ZnRhNiZr [I-4m2] by r2SCAN -> R(450 nm) 52 %, R(550 nm) 49 %, R(633 nm) 50 %, R(650 nm) 51 %
SnGa2Au8 [C2/m] by r2SCAN -> interband ε_2 averaged over 800–2500 nm 56
blödite-type Na2Co(SO4)2·4H2O by r²SCAN+U -> heat of formation -1.49 eV atom⁻¹
Y3ScSn2C [Immm] by r2SCAN -> zz component of the C electric-field-gradient tensor in its principal axis system 0.90 ×10²¹ V/m², η_Q(C) 0.12
V2Pd3S8 [P-3m1] by r²SCAN+rVV10 -> zz component of the V electric-field-gradient tensor in its principal axis system -3.24 ×10²¹ V/m², η_Q(V) 0.00, absolute value of the nuclear quadrupole coupling constant of vanadium 4.07 MHz, highest nuclear quadrupole resonance frequency of vanadium 0.873 MHz
Ir3Ru2Ni [C2/m] by r2SCAN -> R(450 nm) 73 %, R(550 nm) 76 %, R(633 nm) 78 %, R(650 nm) 78 %
CaNbF7 [P21/m] by r2SCAN -> conduction-band effective mass 16.00 mₑ
SnNaCs2Sb2 [Ibam] by r²SCAN+rVV10 -> R(450 nm) 35 %, R(550 nm) 32 %, R(633 nm) 28 %, R(650 nm) 29 %
Pb2AsI [R-3m] by r²SCAN+rVV10 -> ρλ product along the least favorable axis 694 ×10⁻¹⁶ Ω m²
C16H13FN2O2 [P-1] by HSE06 -> calculated min. direct gap 3.53 eV, calculated band-gap energy (incl. SOC) 3.47 eV
NaHS4 [P-1] by r2SCAN -> r2SCAN E_g w/o SOC 1.32 eV
IrVTi2 [Fm-3m] by r2SCAN -> calculated band-gap energy (incl. SOC) 0.00 eV